First-principles data

Ta8SbSe (Pmma)
functional: r2SCAN
net magnetic moment μ: 0.00 Bohr magnetons per atom

hexagonal Cu₂BaSi (P6₃/mmc, hexagonal)
functional: r2SCAN
net magnetic moment μ: 0.00 Bohr magnetons per atom